Formula & Space group & Case & Theory & Remark & Result \\
\hline
rhombohedral barium titanate & R3m & Pt$_{Ba}$ center & r²SCAN & this charge state isn't settled & Bader charge on Pt for defect charge state q = +6 1.77 e; Bader charge on Pt for defect charge state q = +5 1.64 e; Bader charge on Pt for defect charge state q = +2 1.48 e; Bader charge on Pt for defect charge state q = +1 1.14 e; Bader charge on Pt for defect charge state q = 0 0.81 e \\
InAl7N8 & Cm & Pt on Al's site, an ordered alloy, on the 2a site with 4 N neighbours at a mean 1.91 Å & r²SCAN & - & Bader charge on Pt for defect charge state q = +2 1.00 e; Bader charge on Pt for defect charge state q = +1 0.82 e; Bader charge on Pt for defect charge state q = 0 0.63 e; Bader charge on Pt for defect charge state q = -2 -0.12 e; Bader charge on Pt for defect charge state q = -3 -0.56 e \\
ferroelectric lithium niobate & - & Pt$_{i}$ center & r²SCAN & the guest may have taken a host atom's site & Bader charge on Pt for defect charge state q = +6 1.96 e; Bader charge on Pt for defect charge state q = +5 1.82 e; Bader charge on Pt for defect charge state q = +4 1.62 e; Bader charge on Pt for defect charge state q = +2 0.94 e; Bader charge on Pt for defect charge state q = 0 0.22 e \\